* reaction Mo(N(CH3)2)2* → Mo(CH3NCH2)(N(CH3)2)* + H* on Mo(321): harmonic transition-state theory on rev-vdW-DF2 (remark: this method missed its lab check on barriers) log10 of the rate constant of the forward reaction in s⁻¹ at 200 °C 8.0, log10 of the rate constant of the forward reaction in s⁻¹ at 300 °C 8.8, log10 of the rate constant of the forward reaction in s⁻¹ at 400 °C 9.4, lg(k$_{rev}$/s⁻¹) at 300 °C, site-normalised, unit coverages 0.5
* SiO* → O* + Si* on Rh(111): harmonic transition-state theory on r²SCAN+rVV10//rev-vdW-DF2 (remark: the same calculation in rev-vdW-DF2 missed its lab check on barriers; the slab's lower magnetic state isn't used) log10 of the rate constant of the forward reaction in s⁻¹ at 200 °C 0.5, log10 of the rate constant of the forward reaction in s⁻¹ at 300 °C 2.5, log10 of the rate constant of the forward reaction in s⁻¹ at 400 °C 4.0, lg(k$_{rev}$/s⁻¹) at 300 °C, site-normalised, unit coverages 5.8, log10 of the reactive sticking probability at 300 °C 0.0
* the reaction RuH(PF3)* → RuH* + PF3* on Ru(0001): harmonic transition-state theory on optB88-vdW//rev-vdW-DF2 (remark: the same calculation in rev-vdW-DF2 missed its lab check on barriers; a bond is so stretched that an adsorbate may be little more than its pieces; a ligand is bound by another atom than usual; the barrier may be far too high, as the path may not begin at the reactant's lowest pose; the path may not begin at the reactant's pose; the saddle is mainly another motion than the bond's breaking) log10 of the rate constant of the forward reaction in s⁻¹ at 200 °C 7.3, log10 of the rate constant of the forward reaction in s⁻¹ at 300 °C 8.1, log10 of the rate constant of the forward reaction in s⁻¹ at 400 °C 8.8
* the reaction Ir(MeCp)(chd)* → Ir(cyclo[C(CH2)CHCHCHCH])(chd)* + H* on Ir(111) precovered with 5.0 O per nm², 1.61 nm² cell, chd: 1,3-cyclohexadiene: harmonic transition-state theory on rev-vdW-DF2 (remark: this method missed its lab check on clean surfaces' barriers; may be too fast, as any rise to the separated fragments isn't counted) log10 of the rate constant of the forward reaction in s⁻¹ at 200 °C 5.4, log10 of the rate constant of the forward reaction in s⁻¹ at 300 °C 6.7, log10 of the rate constant of the forward reaction in s⁻¹ at 400 °C 7.7
* H-transfer step from adsorbed CH$_{3}$NC(CH$_{3}$)NCH$_{2}$O to the Cu(111) surface, CH$_{3}$NC(CH$_{3}$)NCH$_{2}$O* → CH$_{3}$NC(CH$_{3}$)NCHO* + H*: harmonic transition-state theory on rev-vdW-DF2 (remark: this method missed its lab check on barriers) log10 of the rate constant of the forward reaction in s⁻¹ at 200 °C 5.9, log10 of the rate constant of the forward reaction in s⁻¹ at 300 °C 7.2, log10 of the rate constant of the forward reaction in s⁻¹ at 400 °C 8.1, lg(k$_{rev}$/s⁻¹) at 300 °C, site-normalised, unit coverages 3.0
* the reaction SiH2* → SiH* + H* on Si-terminated NiSi2(111): harmonic transition-state theory on rev-vdW-DF2 (remark: this method missed its lab check on barriers) log10 of the rate constant of the forward reaction in s⁻¹ at 200 °C 9.5, log10 of the rate constant of the forward reaction in s⁻¹ at 300 °C 10.1, log10 of the rate constant of the forward reaction in s⁻¹ at 400 °C 10.5, lg(k$_{rev}$/s⁻¹) at 300 °C, site-normalised, unit coverages 9.0
* the reaction CH3CCH2* → CH3* + CH2C* on N/Ti-terminated TiN(100): harmonic transition-state theory on optB88-vdW//rev-vdW-DF2 (remark: the same calculation in rev-vdW-DF2 missed its lab check on barriers) log10 of the rate constant of the forward reaction in s⁻¹ at 200 °C -4.1, log10 of the rate constant of the forward reaction in s⁻¹ at 300 °C -1.3, log10 of the rate constant of the forward reaction in s⁻¹ at 400 °C 0.6, lg(k$_{rev}$/s⁻¹) at 300 °C, site-normalised, unit coverages 5.4
* Br loss from MoOBr* to give MoO* and Br* on the Si-terminated (10$\bar{1}$1) facet of hexagonal-phase MoSi$_{2}$: harmonic transition-state theory on r²SCAN+rVV10//rev-vdW-DF2 (remark: the same calculation in rev-vdW-DF2 missed its lab check on barriers; the surface itself rearranges) log10 of the rate constant of the forward reaction in s⁻¹ at 200 °C 4.1, log10 of the rate constant of the forward reaction in s⁻¹ at 300 °C 5.5, log10 of the rate constant of the forward reaction in s⁻¹ at 400 °C 6.6, lg(k$_{rev}$/s⁻¹) at 300 °C, site-normalised, unit coverages 8.0
* SiCl$_{3}$N(CH$_{3}$)$_{2}$* decomposition to N(CH$_{3}$)$_{2}$* + SiCl$_{3}$* on an Si-terminated IrSi(011) slab with axes labelled so that b < a < c: harmonic transition-state theory on RPBE//rev-vdW-DF2 (remark: only an estimate, as no saddle converged; further bonds break past the saddle; the reactant is unbound in this method, so this means little) log10 of the rate constant of the forward reaction in s⁻¹ at 200 °C 8.9, log10 of the rate constant of the forward reaction in s⁻¹ at 300 °C 9.5, log10 of the rate constant of the forward reaction in s⁻¹ at 400 °C 10.0
* SiBrN(CH$_{3}$)$_{2}$(ads) → SiN(CH$_{3}$)$_{2}$(ads) + Br(ads) on Si-terminated C54-phase TiSi$_{2}$(111): harmonic transition-state theory on r²SCAN+rVV10//rev-vdW-DF2 (remark: the same calculation in rev-vdW-DF2 missed its lab check on barriers) log10 of the rate constant of the forward reaction in s⁻¹ at 200 °C 7.8, log10 of the rate constant of the forward reaction in s⁻¹ at 300 °C 8.9, log10 of the rate constant of the forward reaction in s⁻¹ at 400 °C 9.6, lg(k$_{rev}$/s⁻¹) at 300 °C, site-normalised, unit coverages 10.1